Calculated properties

1. bcc W Σ9 (114)[1-10] symmetrical tilt grain boundary containing P, solute in interstitial positions, 1.17 per nm² of boundary area: DFT (r2SCAN) nearest-neighbor P-W distance (shortest) 2.40 Å, Bader charge q_B of the P impurity -1.14 e, Δδ_n (normal expansion, relative to clean GB) 0.11 Å